rhombohedral La₂AgC (No. 166), on the lattice of Y2AgC; HSE; mean density of states in a window of roughly ±0.2 eV centred on EF 0.571 states/eV per atom; mean carrier speed at the Fermi energy 3.641 10⁵ m/s
Cd2Fe3Si (R-3m), +1.6% biaxial strain in the (0001) plane; HSE; mean density of states in a window of roughly ±0.2 eV centred on EF 0.266 states/eV per atom; degree of spin polarisation around EF -44.81 %; highest spin moment of any atom 3.016 μB; mean biaxial stress (tension positive) 3.439 GPa
orthorhombic ordered BaZn₀.₅Cd₁.₅Ge₂ (No. 21), on the lattice of Ba2MgCd3Ge4; r²SCAN (remark: doubtful); mean density of states in a window of roughly ±0.2 eV centred on EF 0.277 states/eV per atom
trigonal PtIrNi₂Si₂ (No. 156); GGA-PBEsol; mean density of states in a window of roughly ±0.2 eV centred on EF 0.398 states/eV per atom; shear modulus (VRH average) 53.52 GPa; Young's modulus (Voigt–Reuss–Hill average) 146.5 GPa; elastic stiffness coefficient c11 338.5 GPa; elastic stiffness coefficient c12 205.2 GPa; elastic stiffness coefficient c13 157.8 GPa